Calculated properties

c-indium sesquioxide, titanium substituting for indium paired with an indium vacancy defect, charge -1, spin 1/2, on the In site with 6 O at a mean 2.18 Å and the In site with 6 O at a mean 2.19 Å, about C1 symmetry, nucleus: In with 6 O at 2.11 to 2.23 Å, 2.23 Å from the atom with the most spin / PBEsol on HSE06 geometries (remark: this charge is never the stable one) / quadrupolar coupling constant CQ of ¹¹⁵In: 123 MHz / atomic spin population (Voronoi partitioning): -0.004 electrons
IGZO (P2/m), tin substituting for gallium paired with a zinc vacancy defect, Ga and Zn ordered in rows, charge 0, spin 1/2, about C1 symmetry, nucleus: In with 6 O at 2.13 to 2.21 Å, 2.2 Å from the atom with the most spin / r2SCAN on HSE06 geometries (remark: this charge is never the stable one) / quadrupolar coupling constant CQ of ¹¹⁵In: 141 MHz / atomic spin population (Voronoi partitioning): -0.006 electrons